Computed values

Formula & System & Functional & Remark & Result \\
\hline
amorphous TiO2 with 4.1 OH per nm² & reaction [C5H5N]H* + Ru(EtCp)2 → [C5H5N]Ru(EtCp)* + EtCpH (Ru(EtCp)2 = bis(ethylcyclopentadienyl)ruthenium) at a full inhibitor layer of pyridine (bound by pyridine + H* → C5H6N*; 1.4 per nm²), less one molecule per cell,, 1.46 nm² cell, gas at 10 Pa & transition-state theory on rev-vdW-DF2//r2SCAN+rVV10 & not checked against measurements; one patch of a glass that a learned potential made; with estimated vibrations & log10 of net reaction events per site per second at 150 °C, disregarding competing reactions -16.1; log10 of net reaction events per site per second at 250 °C, disregarding competing reactions -13.3; log10 of net reaction events per site per second at 350 °C, disregarding competing reactions -11.4 \\
bare (110) face of molybdenum & reaction Zr(NMe2)4 → Zr(NMe2)3* + NMe2* (Zr(NMe2)4 = tetrakis(dimethylamido)zirconium), in-plane cell area 1.12 nm², pressure of the gas 10 Pa & transition-state theory on r2SCAN+rVV10 & this method missed its lab check on sticking probabilities; a higher saddle may lie on the way; crowded by its periodic images; the product can fall back, so it assumes a further step that takes 1 s & log10 of net reaction events per site per second at 150 °C, disregarding competing reactions 2.7; log10 of net reaction events per site per second at 250 °C, disregarding competing reactions 2.4; log10 of net reaction events per site per second at 350 °C, disregarding competing reactions 2.2; log10 of net reaction events per site per second at 450 °C, disregarding competing reactions 2.0 \\
amorphous SiO2 with 4.1 OH per nm² & reaction [C2H3O2]* + Ta(NMe2)5 → NMe2* + [C2H3O2]Ta(NMe2)4 (Ta(NMe2)5 = pentakis(dimethylamido)tantalum) at a full inhibitor layer of acetic acid (bound by AcOH + OH* → C2H3O2* + H2O; 3.4 per nm²), 1.45 nm² cell, gas at 10 Pa & transition-state theory on optB88-vdW//r2SCAN+rVV10 & not checked against measurements; from a constrained structure, not a true saddle; one patch of a glass that a learned potential made; the slab has a lower form; with estimated vibrations & log10 of net reaction events per site per second at 150 °C, disregarding competing reactions -20.7; log10 of net reaction events per site per second at 250 °C, disregarding competing reactions -17.7; log10 of net reaction events per site per second at 350 °C, disregarding competing reactions -15.7 \\
bare (0001) face of ruthenium & reaction HfCp2Cl2 → C10H9Cl2Hf* + H* (by C-H scission; HfCp2Cl2 = dichlorobis(cyclopentadienyl)hafnium) at a full inhibitor layer of acetic acid (bound by AcOH → C2H3O2* + ½ H2; 7.6 per nm²), in-plane cell area 1.57 nm², pressure of the gas 10 Pa & transition-state theory on r2SCAN+rVV10 & not checked against measurements; a surface atom is drawn up, over an unknown barrier; from a constrained structure, not a true saddle; the final products' energy is unknown; with estimated vibrations & log10 of net reaction events per site per second at 150 °C, disregarding competing reactions -66.9; log10 of net reaction events per site per second at 250 °C, disregarding competing reactions -54.4; log10 of net reaction events per site per second at 350 °C, disregarding competing reactions -45.9 \\
bare TiN(100) surface & reaction SiMe2(tBu)(NMe2) → C8H20NSi* + H* (by C-H scission, with the H going to the surface's N; SiMe2(tBu)(NMe2) = (tert-butyl)(dimethylamino)dimethylsilane), in-plane cell area 1.16 nm², pressure of the gas 10 Pa & transition-state theory on r2SCAN+rVV10 & this method missed its lab check on sticking probabilities; the product can fall back, so it assumes a further step that takes 1 s; with estimated vibrations & log10 of net reaction events per site per second at 150 °C, disregarding competing reactions -12.6; log10 of net reaction events per site per second at 250 °C, disregarding competing reactions -13.1; log10 of net reaction events per site per second at 350 °C, disregarding competing reactions -13.4; log10 of net reaction events per site per second at 450 °C, disregarding competing reactions -13.5 \\
a-Al$_2$O$_3$ slab with 7.2 surface OH per nm² & reaction OctSH → C8H17S* + H* (by S-H scission; OctSH = 1-octanethiol), in-plane cell area 2.22 nm², pressure of the gas 10 Pa & transition-state theory on HSE06-D3(BJ)//r2SCAN+rVV10 & r2SCAN+rVV10 missed its lab check on sticking probabilities; one patch of a glass that a learned potential made; the product can fall back, so it assumes a further step that takes 1 s; the slab has a lower form; with estimated vibrations & log10 of net reaction events per site per second at 150 °C, disregarding competing reactions -6.8; log10 of net reaction events per site per second at 250 °C, disregarding competing reactions -8.3; log10 of net reaction events per site per second at 350 °C, disregarding competing reactions -9.6; log10 of net reaction events per site per second at 450 °C, disregarding competing reactions -10.5 \\
amorphous Si3N4 with 4.3 NH2 and 4.3 NH per nm², carrying the product of Ru(tmm)(CO)3 → Ru(tmm)(CO)2* + CO & reaction Ru(tmm)(CO)2* + H2 → RuH(CO)2(tmm·H)* (and then RuC6H8O2 leaves to the gas), in-plane cell area 1.16 nm², pressure of the gas 10 Pa & transition-state theory on ωB97M-V//r2SCAN+rVV10 & not checked against measurements; an upper limit; its edge-sharing tetrahedra may be unusually reactive; one patch of a glass that a learned potential made; the slab has a lower form & log10 of net reaction events per site per second at 150 °C, disregarding competing reactions -8.0; log10 of net reaction events per site per second at 250 °C, disregarding competing reactions -5.8; log10 of net reaction events per site per second at 350 °C, disregarding competing reactions -4.2; log10 of net reaction events per site per second at 450 °C, disregarding competing reactions -3.1 \\
a-Ta$_2$O$_5$ slab with 4.7 surface OH per nm² & reaction O-H* + Ru(tmm)(CO)3 → O-Ru(CO)3(tmm·H)* (Ru(tmm)(CO)3 = tricarbonyl(trimethylenemethane)ruthenium) at a full inhibitor layer of acetylacetone (enol) (bound by Hacac + OH* → C5H7O2* + H2O; 3.1 per nm²), in-plane cell area 1.27 nm², pressure of the gas 10 Pa & transition-state theory on r2SCAN+rVV10 & not checked against measurements; one patch of a glass that a learned potential made; the product can fall back, so it assumes a further step that takes 1 s; the slab has a lower form; with estimated vibrations & log10 of net reaction events per site per second at 150 °C, disregarding competing reactions -15.8; log10 of net reaction events per site per second at 250 °C, disregarding competing reactions -15.5; log10 of net reaction events per site per second at 350 °C, disregarding competing reactions -15.3 \\
Cu2O(100) with 5.6 bridging OH per nm² (a model of copper's native oxide) & reaction O-H* + RuCp2 → O-Ru(C5H5)* + CpH (RuCp2 = bis(cyclopentadienyl)ruthenium), 1.43 nm² cell, gas at 10 Pa & transition-state theory on rev-vdW-DF2//r2SCAN+rVV10 & this method missed its lab check on sticking probabilities; with estimated vibrations & log10 of net reaction events per site per second at 150 °C, disregarding competing reactions -15.3; log10 of net reaction events per site per second at 250 °C, disregarding competing reactions -12.3; log10 of net reaction events per site per second at 350 °C, disregarding competing reactions -10.3; log10 of net reaction events per site per second at 450 °C, disregarding competing reactions -8.8 \\
amorphous HfO2 with 6.7 OH per nm² & reaction [C4H9S]* + HfCl4 → Cl* + [C4H9S]HfCl3 at a full inhibitor layer of butanethiol (bound by BuSH + OH* → C4H9S* + H2O; 3.3 per nm²), 1.19 nm² cell, gas at 10 Pa & transition-state theory on r2SCAN+rVV10 & not checked against measurements; from a constrained structure, not a true saddle; one patch of a glass that a learned potential made; the products lie above the transition state; with estimated vibrations & log10 of net reaction events per site per second at 150 °C, disregarding competing reactions -0.9; log10 of net reaction events per site per second at 250 °C, disregarding competing reactions 1.9; log10 of net reaction events per site per second at 350 °C, disregarding competing reactions 1.8 \\
clean p(2×2)-reconstructed Si(100) surface with asymmetric dimers & reaction PH2(tBu) → PH2* + tBu* (PH2(tBu) = (tert-butyl)phosphine), in-plane cell area 1.18 nm², pressure of the gas 10 Pa & transition-state theory on HSE06-D3(BJ)//r2SCAN+rVV10 & r2SCAN+rVV10 missed its lab check on sticking probabilities; a higher saddle may lie on the way; a lower path may exist; with estimated vibrations & log10 of net reaction events per site per second at 150 °C, disregarding competing reactions -7.9; log10 of net reaction events per site per second at 250 °C, disregarding competing reactions -3.9; log10 of net reaction events per site per second at 350 °C, disregarding competing reactions -1.2; log10 of net reaction events per site per second at 450 °C, disregarding competing reactions 0.5 \\
bare (111) face of copper & reaction Mo(NtBu)2(NMe2)2 → Mo(NtBu)(NMe2)2* + NtBu* (Mo(NtBu)2(NMe2)2 = bis(tert-butylimido)bis(dimethylamido)molybdenum), in-plane cell area 1.48 nm², pressure of the gas 10 Pa & transition-state theory on r2SCAN+rVV10 & this method missed its lab check on sticking probabilities; the product can fall back, so it assumes a further step that takes 1 s; with estimated vibrations & log10 of net reaction events per site per second at 150 °C, disregarding competing reactions 0.3; log10 of net reaction events per site per second at 250 °C, disregarding competing reactions 2.4; log10 of net reaction events per site per second at 350 °C, disregarding competing reactions 0.7; log10 of net reaction events per site per second at 450 °C, disregarding competing reactions -1.6 \\
bare W(110) & reaction AlEt3 → C6H14Al* + H* (by C-H scission; AlEt3 = triethylaluminium) at a full inhibitor layer of (dimethylamino)trimethylsilane (bound by SiMe3(NMe2) → SiC5H14N* + ½ H2; 2.0 per nm²), 1.48 nm² cell, gas at 10 Pa & transition-state theory on r2SCAN+rVV10 & not checked against measurements; assumes that the H is carried off; from a constrained structure, not a true saddle; the top may be a constrained point on the way into the layer; with estimated vibrations & log10 of net reaction events per site per second at 150 °C, disregarding competing reactions -4.6; log10 of net reaction events per site per second at 250 °C, disregarding competing reactions -4.0; log10 of net reaction events per site per second at 350 °C, disregarding competing reactions -3.6 \\
amorphous MoO$_3$, OH coverage 4.1 nm⁻² (native MoOx model) & reaction [C2H3O2]* + HfCl4 → Cl* + [C2H3O2]HfCl3* at a full inhibitor layer of acetic acid (bound by AcOH + OH* → C2H3O2* + H2O; 4.1 per nm²), in-plane cell area 1.46 nm², pressure of the gas 10 Pa & transition-state theory on r2SCAN+rVV10 & not checked against measurements; a lower path may exist; a structure isn't fully relaxed; a surface atom is drawn up, over an unknown barrier; from a constrained structure, not a true saddle; in the adsorbed product the ligand only bridges to the surface; one patch of a glass that a learned potential made; other bonds change too; the product can fall back, so it assumes a further step that takes 1 s; the reference layer relaxed to a lower form; with estimated vibrations & log10 of net reaction events per site per second at 150 °C, disregarding competing reactions -1.8; log10 of net reaction events per site per second at 250 °C, disregarding competing reactions -1.8; log10 of net reaction events per site per second at 350 °C, disregarding competing reactions -3.6 \\
bare (0001) face of cobalt & reaction Hf(NMe2)4 → Hf(NMe2)3* + NMe2* (Hf(NMe2)4 = tetrakis(dimethylamido)hafnium) at a full inhibitor layer of acetic acid (bound by AcOH → C2H3O2* + ½ H2; 6.8 per nm²), in-plane cell area 1.47 nm², pressure of the gas 10 Pa & transition-state theory on r2SCAN+rVV10 & not checked against measurements; a structure isn't fully relaxed; from a constrained structure, not a true saddle; the final products' energy is unknown; the inhibitors move aside, over an unknown barrier; with estimated vibrations & log10 of net reaction events per site per second at 150 °C, disregarding competing reactions -36.9; log10 of net reaction events per site per second at 250 °C, disregarding competing reactions -30.9; log10 of net reaction events per site per second at 350 °C, disregarding competing reactions -26.8 \\